Simulation summary

crystal	case	method	remark	result
H-passivated Si(001)-(2×1)	reaction Si2H6(g) + H* → SiH3* + SiH4(g) (exchange with a surface group; the two bonds swap partners) at a surface Ge atom next to Ge, surface cell area 2.36 nm²	HSE06-D3(BJ)//r2SCAN+rVV10	not checked against measurements	adsorption energy of the reactant before it reacts (negative values mean binding) -0.52 eV; reaction energy ΔE, separated reactants → separated products -0.50 eV; energy of the adsorbed products relative to the separated reactants, before desorption -0.81 eV; product desorption energy 0.31 eV
low-cristobalite SiO2(101) with 4.9 single silanol groups per square nanometre	reaction O-AlMe(OiPr)* + H → O-AlMe* + iPrOH (ligand's removal by a hydrogen atom; following O-H* + AlMe2(OiPr) → O-AlMe(OiPr)* + CH4; the grafted Al is bonded to one O and one OH of the surface), surface cell area 1.63 nm²	r2SCAN+rVV10	not checked against measurements	adsorption energy of the reactant before it reacts (negative values mean binding) -0.09 eV; reaction energy ΔE, separated reactants → separated products 0.99 eV; energy of the adsorbed products relative to the separated reactants, before desorption 0.31 eV; product desorption energy 0.68 eV
otherwise H-terminated Si(110)	reaction SiH2Cl2(g) → SiH2Cl* + Cl* (dissociative adsorption) at two top atoms that surface each other across a trough (bare Si and bare Si), surface cell area 1.25 nm²	rev-vdW-DF2//r2SCAN+rVV10	not checked against measurements	adsorption energy of the reactant before it reacts (negative values mean binding) -0.30 eV; reaction energy relative to the separated reactants -2.35 eV